Calculated properties

crystal & method & result \\
\hline
NaCl (100) on AlO$_2$H (100) & r²SCAN+rVV10 & separation work 0.293 J m⁻²; shortest nearest-neighbour distance across the interface 2.10 angstrom; interface dipole Δ 0.00411 eV \\
Cu$_2$O (110) on BaSnO$_3$ (110) & r²SCAN+rVV10 & separation work 1.64 J m⁻²; shortest nearest-neighbour distance across the interface 1.83 angstrom; interface dipole Δ -0.488 eV \\
MgF$_2$ (101) on YFeO$_3$ (110), lattice match 2 & r²SCAN+rVV10 & separation work 1.41 J m⁻²; shortest nearest-neighbour distance across the interface 1.91 angstrom; interface dipole Δ 0.651 eV \\
P-6m2 NbN(10-10) on Pnma Nb2C(011) & r²SCAN+rVV10 & separation work 2.36 J m⁻²; shortest nearest-neighbour distance across the interface 2.00 angstrom; contact potential difference (CPD) 1.60 eV \\